* slab model of the orthorhombic Pca21 HfO2 (110) surface (free-standing, 8 cation layers), polar axis c, with 1 × (3 O replaced by 2 N) on each face per 36 Å² cell: r2SCAN+rVV10 (remark: not checked against measurements) surface energy per unit area (mean of both faces, relative to the crystal and free NH3 and H2O at 0 K) 4.13 J/m2, relative energy ΔE with the bulk m-phase (P21/c) and isolated NH3 and H2O at 0 K as reference states 1221.4 meV per cation, total energy of the corresponding bulk phase relative to the bulk m-phase (P21/c) 44.8 meV per cation, reaction energy ΔE of the bare slab with NH3, giving off H2O, per 3 O removed and 2 N incorporated (ΔE < 0 favourable) 4.691 eV, absolute vacuum-level difference between the two surfaces 0.01 eV, Δ(E_vac − E_VBM) relative to the bare film (bulk VBM, mean of the two faces) -0.13 eV
* slab model of the orthorhombic Pca21 Hf0.5Zr0.5O2 (110) surface (free-standing, 8 cation layers), polar axis c, Hf and Zr in alternate planes, bare: one-shot HSE06 on r2SCAN+rVV10 orbitals and geometries (remark: not checked against measurements) surface energy per unit area (mean of both faces) 1.59 J/m2, ΔE vs. bulk monoclinic (P21/c) 524.0 meV per cation, total energy of the corresponding bulk phase relative to the bulk m-phase (P21/c) 66.7 meV per cation
* freestanding (100)-oriented tetragonal ZrO2 (P42/nmc) thin film with a thickness of 8 cation layers, indexed on a 3.6 × 3.6 × 5.2 Å cell, with 3 HF taken up on each face per 37 Å² cell: r2SCAN on r2SCAN+rVV10 geometries (remark: not checked against measurements; it may have no barrier to the lower form; only metastable) surface energy per unit area (mean of both faces, relative to the crystal and free HF at 0 K) -0.87 J/m2, energy above the monoclinic bulk (space group P21/c), with HF referenced to the free molecule at 0 K -174.4 meV per cation
* HfSi (hafnium monosilicide) (Pnma), (210) facet, outer planes as cut: Hf2/Hf2/Si2/Si2 at depths of 0.0/0.5/0.7/2.4 Å, axes: 6.9 × 3.8 × 5.2 Å: r2SCAN+rVV10//rev-vdW-DF2 (remark: not checked against measurements) surface energy per unit area (at mid-range chemical potentials) 3.27 J/m2
* theta-Al2O3 (100) slab model (space group C2/m, 6 cation layers, no substrate), indexed on a 11.8 × 2.9 × 5.6 Å cell, 2×1 cell, with 2 × (O replaced by 2 F) on each face per 33 Å² cell: r2SCAN+rVV10 (remark: not checked against measurements) surface energy per unit area (mean of both faces, relative to the crystal and free HF and H2O at 0 K) 0.12 J/m2, energy relative to the bulk α (corundum, R-3c) phase and free HF and H2O at 0 K 97.9 meV per cation, energy of the crystal that it was cut from relative to the bulk α (corundum, R-3c) phase 76.9 meV per cation, formation energy of the F-substituted slab from the clean slab and HF with loss of H2O, per O replaced by 2 F (negative if favourable) -0.889 eV, absolute vacuum-level difference between the two surfaces 0.00 eV, Δ(E_vac − E_VBM) relative to the bare film (bulk VBM, mean of the two faces) 1.87 eV